DFT results

When a neutral Ba interstitial in Ba2SrB2O6 (C2/m) (33-atom cell, from the pure elements) is calculated with r²SCAN+D4 (remark: doubtful: it includes the strain energy of another functional's geometry), the energy of formation is 4.78 eV.

When the (100) surface of Zr2N2O (I4/mmm) (12.0 Å film) is calculated with r2SCAN, the E$_{vac}$ − E$_{VBM}$ is 4.87 eV.

When substitutional Pt on the Si site (PtSi) (site 3 of 3) in beta′-Mg$_{9}$Si$_{5}$ (1-in-10 replacement) is calculated with LDA (remark: doubtful: it includes the strain energy of another functional's geometry), the energy of substitution is -1.32 eV.

We ran SevenNet-0 (machine-learned potential) on AgSbH4F2 (I4/mmm) and found that its heat of formation is -0.46 eV per atom.

We ran PBEsol on the (100) Zr$_{2}$RuGe$_{2}$ surface (#127) (slab thickness = 6.4 Å) and found that its specific surface energy is 2.10 J m-2.

We ran HSE06 on substitutional In on the Zn site (InZn) in Ti$_{2}$ZnSb$_{3}$ (#115) (1-in-4 replacement) and found that its energy of substitution is 0.46 eV.

When Ti$_{5}$ReMo$_{2}$ (#25) is calculated with r2SCAN, the crystal density is 7.938 g/cm3, the average nearest-neighbor distance ⟨d$_{NN}$⟩ is 2.681 Å, the cell length a is 3.155 Å, the b is 6.345 Å, the c-axis lattice parameter is 6.451 Å and the average distance from Mo to its 8 nearest neighbors is 2.702 Å.

When the (0001) surface of RhPt3Pd3 (R-3) (9.0 Å film) is calculated with r2SCAN, the calculated E$_{gap}$ is 0.00 eV.

When substitutional Pt on the W site (PtW) in WGe$_{2}$ (#139) (1-in-9 replacement) is calculated with WC (remark: doubtful: it includes the strain energy of another functional's geometry), the energy of substitution is 0.72 eV.

When a neutral native P interstitial (P$_{\mathrm{i}}$) in In$_{5}$GaP$_{6}$ (#21) (periodic cell with 24 atoms) is calculated with r2SCAN, the maximum displacement of a host atom from its unrelaxed position is 1.041 Å.

When Mg$_{6}$Pd$_{2}$AlGa (#25) is calculated with HISS+SOC, the density of states N(E) averaged over approximately E$_{F}$ ± 0.4 eV is 0.301 states/eV per atom.

When a neutral vacancy on the Cu sublattice (VCu) (next to 10 Cu and 2 P) in Cu$_{7}$P (#225) (in the phosphorus-rich limit, using a cell of 32 atoms) is calculated with PET-OMat-S (machine-learned potential), the energy of formation is 0.57 eV.

We ran r2SCAN on a neutral vacancy on the C sublattice (VC) (site 3 of 3) in HfNb$_{5}$C$_{3}$N$_{3}$ (#156) (periodic cell with 48 atoms) and found that its density of states N(E) averaged over approximately E$_{F}$ ± 0.4 eV is 0.323 states/eV per atom.

We ran r2SCAN on the (0001) surface of RhCu2 (P-3m1) (18.8 Å film) and found that its WF is 4.99 eV.

When a (10-10) film of Mo2Zn (about 12 Å thick ({211} on the underlying cubic axes)) is calculated with HSE06, the density of states N(E) averaged over approximately E$_{F}$ ± 0.2 eV is 0.531 states/eV per atom.

We ran HSE06 on the (100) TaNb$_{5}$W$_{2}$ surface (#139) (slab thickness = 6.9 Å) and found that its WF is 4.75 eV.

We ran r²SCAN+D3(BJ) on Hf substituting for Y in delafossite YCuO2 (R-3m) (1 in 7) and found that its energy of substitution is 2.03 eV.

When the (100) BaSrMgAs$_{2}$ surface (#36) (slab thickness = 9.0 Å) is calculated with r2SCAN, the E$_{vac}$ − E$_{VBM}$ is 3.51 eV.

When the (100) Ta$_{2}$SnSe$_{4}$ surface (#44) (slab thickness = 8.5 Å) is calculated with r²SCAN+SOC, the WF is 4.32 eV.

We ran PET-MAD-S 1.6 (machine-learned potential) on Hf$_{2}$TiRh$_{3}$ (#123) and found that its single-crystal elastic constant C44 is 42.66 GPa, its ν$_{H}$ is 0.412, its aggregate compressional wave velocity V$_{P}$ is 4.116 km s⁻¹, its S-wave velocity of the polycrystalline material is 1.591 km s⁻¹ and its elastic Debye temperature θ$_{D}$ is 211.3 K.

We ran PBEsol on Cs$_{5}$CuSb$_{2}$ (#166) and found that its heat of formation is -0.36 eV per atom.

When substitutional Au on the Hf site (AuHf) in B1 HfN (1-in-27 replacement) is calculated with r2SCAN, the cell length a is 4.538 Å, the average bond length at the dopant site (6 nearest neighbors) is 2.447 Å and the ΔV$_{atom}$/V$_{atom}$ is 0.876 %.

We ran PET-OMat-S (machine-learned potential) on a two-dimensional (2D) nanosheet of MoVS$_{3}$Se (#6) (layer count 1) (remark: doubtful: it includes the strain energy of another functional's geometry) and found that its heat of formation is -0.84 eV per atom.

We ran PBEsol on a thin (100)-oriented layer of W$_{5}$Mo$_{4}$ (~9 Å thick) and found that its density of states N(E) averaged over approximately E$_{F}$ ± 0.2 eV is 1.051 states/eV per atom.